Formula & Symmetry & Theory & Average volume per atom [A^3/atom] \\
\hline
C9H18N2O4 & P21 & r²SCAN+rVV10 & 8.6 \\
rubidium plutonium bromide Rb2PuBr6 & P21/c & r²SCAN+U & 37.6 \\
intermetallic LiVPt6 & P4/mmm & r2SCAN & 14.4 \\
MgRu2Ge & Fm-3m & r2SCAN & 13.8 \\
intermetallic Pr7Pt3 & P63mc & r2SCAN & 29.8 \\
La6P2Te3Se & C2/m & r²SCAN+rVV10 & 30.6 \\
cobalt platinum antimonide Co2PtSb6 & P-31m & r2SCAN & 21.7 \\
Mn2LaSiC & Cmcm & r2SCAN & 16.0 \\